We ran one-shot HSE06 on r²SCAN+rVV10 orbitals and geometries on a freestanding (001)-oriented Hf0.5Zr0.5O2 thin film 6 cation layers thick, cut from the ferroelectric orthorhombic Pca2_1 phase (polar axis c, Hf and Zr in alternate planes, 1×2 cell, with 2 × (OH⁻ added on the positive face and H⁺ added on the negative face), doped with 1 N for O and 1 F for O per 53 Å² cell, dopants in the middle layers) (remark: not checked against measurements; sensitive to the arrangement of H; the k-mesh can miss a band edge) and found that its ionization potential (IP) on the positive-polarization side is 6.84 eV, its IP (P⁻ surface) is 6.13 eV, its electron affinity of the positive polar surface is 2.21 eV, its electron affinity of the negative polar surface is 1.50 eV and its computed bandgap energy (counting any surface states) is 4.6 eV.
When a Cr substitutional on Zr (CrZr) in monoclinic zirconium(IV) oxide (space group P2_1/c, No. 14) (charge +1, spin 1/2, about C1 symmetry, nucleus: O with 1 Cr at 1.62 Å and 2 Zr at 2.43 to 2.58 Å, 1.62 Å from the atom with the most spin) is calculated with PBEsol on HSE06 geometries, the Fermi contact hyperfine coupling a_iso of ¹⁷O is 5.08 MHz, the ¹⁷O dipolar hyperfine coupling T (A∥ = a_iso + 2T) is -4.31 MHz, the eQV_zz/h at the ¹⁷O nucleus is 0.69 MHz and the net spin within the atom's Voronoi cell is -0.087 electrons.
When the reaction Al-O + HBr → Al-Br + H-O of one molecule with one Al-O bond in amorphous-phase Al3O3N (for a single 1.95 Å bond selected for its low transition-state energy, attacked Al coordinated by 4 O and 1 N, leaving O by 3 Al at 109° and 138° to that bond) is calculated with r²SCAN+rVV10 (remark: this method missed its lab check on reaction energies; a learned potential made the glass; other bonds change too; the search is unsure in glasses with a metal; the molecule falls apart with no barrier), the ΔrG at 25 °C and gas partial pressures of 1 bar each is 1.91 eV, the ΔrG at 400 °C and gas partial pressures of 1 bar each is 2.52 eV and the ΔrG at 900 °C and gas partial pressures of 1 bar each is 3.31 eV.
When an O atom (neighbours Ga at 1.84 Å (which has 4 O), Ga at 1.85 Å (3 O), Zn at 2.04 Å (4 O); 4.84 Å from the defect) at an O vacancy holding one H (charge 0; as H on metal; the missing O was bonded to 2 Ga and 1 Zn; nearest metals Ga at 1.6 Å, Zn at 1.8 Å, Ga at 3.0 Å, Zn at 3.3 Å and Ga at 3.4 Å) in non-crystalline Ga-Zn oxide of metal composition Ga:Zn = 2:1 is calculated with r2SCAN meta-GGA (remark: a learned potential made the glass; this form is never the stable one in HSE06), the atomic s spin population ρs in the PAW sphere is 0.005 electrons and the p spin population ρp inside the atom's PAW sphere is 0.074 electrons.
We ran one-shot HSE06 on r²SCAN+rVV10 orbitals and geometries on a free-standing (01-11) film of 6 cation layers cut from hexagonal (P-3m1) La2O3 (indexed on a 3.9 × 3.9 × 6.1 Å cell, 2×1 cell, with 3 × (O replaced by 2 F) on each face per 55 Å² cell) (remark: not checked against measurements) and found that its surface energy σ (mean of both faces, relative to the crystal and free HF and H2O at 0 K) is -1.7 J m-2, its energy relative to the bulk hexagonal (P-3m1) phase and free HF and H2O at 0 K is -478.5 meV per cation, its substitution energy per O replaced with 2 F, relative to the clean slab, with HF as reactant and H2O as by-product (negative if exothermic) is -2.681 eV and its ionization energy shift with respect to the bare film (referenced to the bulk band edge, average of both faces) is 1.29 eV.
When niobium-doped cubic-phase SrTiO3 (Pm-3m) (Nb on 3.7% of Ti sites, 6.2×10²⁰ Nb atoms per cm³) (without spin-orbit coupling, periodic arrangement of neutral dopant atoms, undoped bulk r2SCAN cell dimensions) is calculated with r2SCAN meta-GGA (remark: not checked against measurements; forms that distort the whole host were lower), the electron–dopant scattering potential (rms matrix element × cell volume) for states 0.54 Å⁻¹ apart and 0.04 eV from the band edge is 28 eV Å³.
When an In atom (bonded to 6 O; 3.72 Å from the defect) at an O vacancy (charge 0; the missing O was bonded to 2 In and 1 Ga; nearest metals In at 1.5 Å, In at 2.0 Å, Ga at 2.1 Å, Ga at 3.2 Å and Zn at 3.4 Å) in amorphous In-Ga-Zn oxide (In:Ga:Zn = 2:1:2) is calculated with HSE06 on r²SCAN geometries (remark: such values missed their lab check, which had only other elements; a learned potential made the glass), the indium-115 quadrupolar coupling C_Q is -143 MHz.
We ran DD-PBE0 on HSE06 geometries on a vacancy–Si defect pair (VGa–SiGa) in cubic gallium monophosphide (charge +1, spin 3/2, about Cs symmetry, nucleus: Si with 4 P at 2.26 to 2.29 Å, part of the defect, 5.97 Å from the atom with the most spin) (remark: the ground state is unsure; the isotropic part lacks core polarization) and found that its isotropic hyperfine constant a(²⁹Si) is -1.43 MHz and its axial spin-dipolar term b of the ²⁹Si A-tensor (A∥ = a_iso + 2b) is -0.47 MHz.
When the ligand transfer F* + Ga(NMe2)3 → NMe2* + GaF(NMe2)2, which hands NMe2 to a top Ga atom (originally bonded to 3 F and 2 O) on fluorinated beta-Ga2O3(010), 11.6 F/nm² (cell area 1.37 nm²) is calculated with r²SCAN+rVV10 (remark: not checked against measurements; the surface is metastable, as it has a lower form), the pre-reaction adsorption energy, negative for a bound state is -3.93 eV, the ΔE (separated reactants → separated products) is -1.21 eV, the reaction energy before product desorption, relative to the separated reactants is -3.82 eV and the energy of the desorbed gaseous product relative to its adsorbed state is 2.61 eV.
We ran LAK ΔSCF on r²SCAN geometries on an In atom (with a share of the trapped electrons; neighbours O at 2.08, 2.14, 2.31 and 2.39 Å; nearest metal Zn at 2.51 Å; 3.5 Å from the defect) at interstitial H (charge -1; as a hydroxyl; nearest metals Zn at 2.5 Å, In at 2.6 Å, In at 2.8 Å, Zn at 2.8 Å and In at 3.5 Å) in non-crystalline In-Zn oxide of metal composition In:Zn = 1:1 (remark: not checked against measurements; a learned potential made the glass; it may ionize in a larger cell; metals trap two of the electrons, and in HSE06 such forms are almost never as stable as charge +1; includes a lasting rearrangement of the glass; without the cell's charged background, about 0.2 eV higher per unit of positive charge) and found that its In 3d BE shift vs. mean In BE of the defect-free film is -0.48 eV.
We ran PBEsol on r²SCAN geometries on Cd(i) diffusion in AlNTi2 (space group P6_3/mmc, No. 194) (remark: not checked against measurements) and found that its barrier to migration parallel to the (001) plane is 0.23 eV, its upper bound on the migration barrier for three-dimensional diffusion is 10.98 eV and its highest saddle-point energy along the Cd diffusion path relative to bulk Cd is 3.26 eV.
We ran r2SCAN meta-GGA on one Pt interstitial in FSG (SiOF) with 7% F (midgap Fermi level) (remark: not checked against measurements; the glass is a bond-switching model) and found that its thermodynamically stable charge state is 0.00 e.
We ran HSE06 on r²SCAN geometries on an O atom (bonded to 4 In; 2.72 Å from the defect) at an O vacancy holding one H (charge +1; as H on metal; the missing O was bonded to 3 In; nearest metals In at 1.9 Å, In at 2.1 Å, In at 2.3 Å, In at 3.1 Å and Ga at 3.3 Å) in amorphous oxide with a metal composition of In:Ga:Zn = 2:1:1 (remark: such values missed their lab check; a learned potential made the glass; the sign means little, as η is near 1) and found that its ¹⁷O NMR quadrupolar coupling parameter C_Q is -3.59 MHz.
When vacancy-assisted Pd migration in N2TaTi (space group I4_1/amd, No. 141) (ordered alloy, substitutional on the N site, paired with a N vacancy) is calculated with r2SCAN meta-GGA (remark: this method missed its lab check), the extrinsic diffusion activation energy (fixed vacancy concentration) is 2.62 eV.
When the reaction O-H* + O-GaMe2* → (O)2GaMe* + CH4 (later ligand exchange; following O-H* + GaMe3 → O-GaMe2* + CH4; the grafted Ga is bonded to one O and one OH of the surface) on OH- and H-passivated Si(100)-2×1 with one of each per dimer, lined up on opposite sides of the dimer row (simulation cell of area 1.18 nm²) is calculated with r²SCAN+rVV10 (remark: this method missed its lab check on barriers), the energy barrier is 1.07 eV and the reverse activation energy relative to the adsorbed products is 1.39 eV.
When a H–Ba defect pair (H(i)–Ba(Hf)) in m-hafnium(IV) oxide (spin-polarized, total moment 1 μB at charge state -2 and 0 μB at charge state -3) is calculated with HISS (remark: one charge is never the lowest (negative U)), the mass-weighted displacement ΔQ between charge states -2 and -3 is 5.61 amu^½ Å and the maximum atomic displacement between charge states -2 and -3 is 0.66 angstrom.
We ran HSE06 hybrid DFT on a Li–F defect pair (LiMg–FO) in B1 magnesium monoxide (energetically preferred configuration in each charge state) (remark: not checked against measurements) and found that its V_rel (q = 0) is 0.2 Å³, its lower bound over defect orientations of the formation energy change per unit tensile biaxial strain in the (001) plane, defect charge 0 is -12 meV/%, its (dE_f/dε_∥)_max over orientations, (001) biaxial strain, tension positive, q = 0 is 1 meV/%, its strain sensitivity of the defect formation energy under [110] uniaxial tensile stress, signed minimum over orientations (q = 0) is -6 meV/% and its highest slope of formation energy vs. tensile strain among defect orientations, uniaxial stress along [110], charge 0 is 1 meV/%.
When a Zr–O defect pair (ZrAl–ON) in wurtzite aluminium nitride (space group P6_3mc, No. 186) (spin-1/2 center with charge +1, near-Cs symmetry) is calculated with r²SCAN on HSE06 geometries, the total spin-up minus spin-down population of the Al atoms is 0.13 electrons, the total spin-up minus spin-down population of the N atoms is 0.17 electrons, the total spin-up minus spin-down population of the O atoms is 0.07 electrons and the total spin-up minus spin-down population of the Zr atoms is 0.64 electrons.
When a F–F defect pair (FO–FO) in cubic yttrium sesquioxide (charge -1, spin 1/2, about C1 symmetry, nucleus: Y with 6 O at 2.25 to 2.37 Å, 3.67 Å from the atom with the most spin) is calculated with PBEsol on HSE06 geometries (remark: hardly checked against measurements for such a metal; the orbital term is left out, and may be large; the isotropic part lacks core polarization), the A_iso(⁸⁹Y) is -18.4 MHz and the ⁸⁹Y dipolar hyperfine coupling constant T (A∥ = A_iso + 2T) is -2.76 MHz.
We ran RPBE on r²SCAN geometries on vacancy-assisted Li migration in RuSi (ruthenium monosilicide) (space group Pm-3m, No. 221) (replacing ruthenium, with a ruthenium-site vacancy as its partner) (remark: not checked against measurements) and found that its solute–vacancy binding energy (positive = attractive) is 0.09 eV.
When scission of the Sn-O linkage in Sn(CH3)(OH)2-OSn(OH)2CH3, a cluster model for a tin-oxo photoresist, by the HF2⁻ anion in water (explicit solvation by 3 further H2O, 1 mol dm⁻³ etchant, mechanism in which the metal first coordinates the new ligand) is calculated with PBE0-D3(BJ)/SMD//B3LYP-D4 (remark: this method missed its lab check; in ωB97M-V/SMD it lies below a neighboring minimum, so is no barrier from that side; includes the metal's uptake of water; the metal may hold too few waters; forms with a further bridge, which can be much lower, were left out), the free energy of TS1 (Sn–F formation with H transfer) relative to the isolated reactants at 25 °C is 14.0 kJ/mol.
We ran r2SCAN meta-GGA on an O atom (bonded to 1 In and 2 Ga; 2.63 Å from the defect) at interstitial H (charge -1; as H on metal; nearest metals Ga at 1.6 Å, In at 2.3 Å, Ga at 3.0 Å, In at 3.1 Å and Ga at 3.2 Å) in non-crystalline In-Ga oxide of metal composition In:Ga = 1:5 (remark: such values missed their lab check; a learned potential made the glass; usually not the lowest form at this charge) and found that its ¹⁷O NMR quadrupolar coupling parameter C_Q is 4.38 MHz and its quadrupolar asymmetry parameter ηQ is 0.64.
We ran rev-vdW-DF2 on a bilayer of α-In2Se3-type In2S3 (fourfold side up) on α-In2Se3-type In2S3 (fourfold side down) sliding from AbBcA BcAaB to AbBcA CaBbC stacking (anion positions in capital letters, lowest atomic plane first) (remark: not checked against measurements; this method probably binds layers somewhat too strongly) and found that its interlayer binding energy (in AbBcA BcAaB stacking) is 17.00 meV/Å².
When SiH2I2* → SiH2I* + I* on NiSi(111) (Ni/Si-terminated) with 1.9 nm⁻² of preadsorbed N,N'-dimethylacetamidinate (1.54 nm² cell, Me-amd: N,N'-dimethylacetamidinate) is calculated with rev-vdW-DF2 (remark: this method missed its lab check on clean surfaces' barriers; the saddle has no imaginary mode on a rigid slab; the layer rearranges into a higher form than its reference, and a lower one may exist; the search may have missed a lower arrangement of the layer; the barrier may be too low, as DFT didn't follow the whole path), the ETS relative to the gas-phase reactant is -0.86 eV.